Crystal & Symmetry & Case & Functional & Remark & Result \\
\hline
ferroelectric orthorhombic HfO$_{2}$ & - & magnesium-lanthanum pair (MgHf–LaHf), charge 0, spin 1/2, about C1 symmetry, nucleus: Hf with 7 O at 2.03 to 2.26 Å, 2.11 Å from the atom with the most spin & PBEsol on HSE06 geometries & the electron may be partly the host's own & net spin on the atom (in its Voronoi cell) -0.013 electrons \\
4H-SiC & P6$_{3}$mc, No. 186 & gallium-carbon pair (GaSi–CSi), 4H polytype, charge 0, spin 1/2, on the hexagonal site of Si and the quasi-cubic site of Si, about Cs symmetry, nucleus: Si with 4 C at 1.87 to 1.93 Å, 1.93 Å from the atom with the most spin, mean of 2 alike & HSE06 & - & net spin on the atom (in its Voronoi cell) 0.005 electrons; net s spin on the atom (in its PAW sphere) -0.003 electrons; net p spin on the atom (in its PAW sphere) -0.003 electrons; net d spin on the atom (in its PAW sphere) 0.009 electrons \\